* CaSb4 (space group P21/c): r²SCAN incompressibility 30 GPa
* PbTiGeO5 (space group C2/c), at 4 GPa: HSE computed lowest direct bandgap 3.026 eV, median energy of optical excitations 7.792 eV